Computed values

At the PET-MAD level, the (011) surface of Nd3Cu4Ge4 [Immm] shows a MLIP transition-state energy for H2 dissociation on MLIP-relaxed structures of -0.12 eV, a non-dissociative H2 adsorption energy for structures optimised and evaluated with a machine-learning interatomic potential of -0.21 eV and a MLIP energy of adjacent coadsorbed H2 fragments (MLIP-relaxed structures) of -0.30 eV.